Simulation summary

## AcAlO3 (Pm-3m)
r²SCAN results
theoretical band gap: 4.7 eV

## Na2CoIrS4 (P2/m)
HSE06 results
theoretical band gap: 1.6 eV

## zircon-type HfSiO4
DD-r2SCANH with spin-orbit coupling results
theoretical band gap: 8.6 eV
measured: HfSiO4 (amorphous): band gap 6.0 eV

## YPtAs (P63/mmc)
r²SCAN results
theoretical band gap: 0.0 eV